Crystal	Case	Functional	Remark	Transition level above valence band of amorphous In3GaZn2O8 (+4/+3) [eV]	Transition level above valence band of amorphous In3GaZn2O8 (+3/+2) [eV]
N_O with added H near the a-HfO2/a-In3GaZn2O8 interface	2.6 Å into the amorphous In3GaZn2O8 from interface 1	TASK	one site in one model; a metastable level in HSE06; the glass itself may hold the carrier; the passivant doesn't stay bonded at the defect; includes a wider rearrangement of the stack; the same calculation in HSE06 missed its lab check	0.56	0.41